DFT results

formula & symmetry & case & method & remark & result \\
\hline
tetragonal Co$_2$TiZr & P4$_2$/mmc, No. 131 & - & BEEF-vdW & - & magnetic moment 0.47 μB per atom \\
WCo2Zn & P4/mmm & -0.8% biaxial strain in the (001) plane & r2SCAN & - & lattice constant a 2.681 Å; lattice constant c 6.710 Å; density 12.64 g/cm³; mean distance to the nearest neighbour 2.510 Å; shortest distance from Zn to its first shell of neighbours 2.489 Å; longest distance from Zn to its first shell of neighbours 2.681 Å \\
monoclinic Zn$_4$Sn$_2$SSe$_5$ & Cm, No. 8 & - & HSE06 & - & calculated smallest direct gap 2.332 eV \\
tetragonal Ir$_2$MoIn & P4/mmm, No. 123 & - & PBEsol & - & bulk modulus 248 GPa \\
monoclinic aluminium sulfide & C2/c, No. 15 & - & PBEsol & - & electron effective mass 0.38 electron masses \\
orthorhombic Nb$_2$BiScBa$_2$O$_9$ & Cmmm, No. 65 & - & MACE-MPA-0 (machine-learned potential) & - & volume 14.3 Å³ per atom \\
hexagonal Fe$_5$Si & P$\bar{6}$2m, No. 189 & - & OFR2 & - & magnetic moment 0.81 μB per atom \\
Sc5HfAu4 & P4/mmm & - & PET-OMat-S (machine-learned potential) & - & lowest optical phonon at the zone centre (negative if imaginary) 38.49 cm⁻¹ \\
trigonal Cd$_2$PbS$_3$ & P3m1, No. 156 & - & HSE06 & - & volume 28.5 Å³ per atom \\
orthorhombic AlNiIrFe & Pmmm, No. 47 & - & PBEsol & - & density of states within about 0.2 eV of the Fermi level 0.871 states/eV per atom; mean Fermi velocity 2.807 10⁵ m/s; spin polarisation near the Fermi level -54.19 %; shear modulus (Hill average) 83.34 GPa; Young's modulus (Hill average) 221.6 GPa; largest spin moment on one atom 2.752 μB \\
cubic GaGeBi$_2$ & Fm$\bar{3}$m, No. 225 & - & r2SCAN & doubtful & density of states within about 0.2 eV of the Fermi level 0.594 states/eV per atom; mean Fermi velocity 10.05 10⁵ m/s \\
hexagonal molybdenum monocarbide & P6$_3$/mmc, No. 194 & - & PET-OMat-S (machine-learned potential) & - & volume 10.5 Å³ per atom \\
monoclinic CdSn$_5$Se$_6$ & C2/m, No. 12 & - & r2SCAN & - & calculated band gap 0.24 eV \\
tetragonal Mo5Si3 & I4/mcm & +1.5% uniaxial strain along [110], other dimensions held & r2SCAN & - & density of states within about 0.4 eV of the Fermi level 0.618 states/eV per atom; energy relative to the unstrained cell 4.327 meV/atom; uniaxial stress, positive in tension 6.630 GPa \\
TiRhCo2 & P4/mmm & - & PBEsol & - & elastic constant C13 192.1 GPa; elastic constant C33 343.6 GPa; elastic constant C44 176.6 GPa; Poisson's ratio (Hill average) 0.284; longitudinal speed of sound in a polycrystal 6.620 km/s; transverse speed of sound in a polycrystal 3.634 km/s \\
rhombohedral Mg$_3$CuO$_4$ & R$\bar{3}$m, No. 166 & - & PBEsol+U & - & magnetic moment 0.12 μB per atom \\